First-principles data

Sr3MgZn3 [Cmcm, orthorhombic] by r2SCAN → Mg local moment 0.03 μB